Simulation summary

| Crystal | System | Theory | Remark | C 1s binding energy (referenced to the vacuum level of the adsorbate-free surface, calibrated to one measured line) [eV] |
|---|---|---|---|---|
| dried amorphous SiO2, with strained, exposed Si and 1.4 free OH per nm² | C atom (in C2H4O; bonded to H, O and C, and to O of the surface) of reacted MeCHO (inserted into a surface Si-O bond), coverage 0.69 per nm² | r2SCAN ΔSCF on r2SCAN+rVV10 geometries | its lab check passed, but had no case like this; one small patch, and a learned potential made the glass; the surface is metastable, as it has a lower form; other products may be lower | 293.93 |